MoO2I2 (C2/c), at 2 GPa
functional: rVV10
cell volume per atom: 24.0 Å³/atom